Simulation summary

compound; space group; case; theory; result
orthorhombic ordered SnS0.75Te0.25; #65; at 4 GPa; r2SCAN; mean atomic volume 24.7 Å^3/atom
monoclinic Lu3Ca3As2PS3; #8; -; PBEsol; mean atomic volume 22.2 Å^3/atom
tetragonal Fe2PdB2 (iron palladium boride); #127; -; PBEsol; bulk modulus B 243 GPa
rhombohedral P4Se3; #166; -; r²SCAN+rVV10; heat of formation 0.13 eV/atom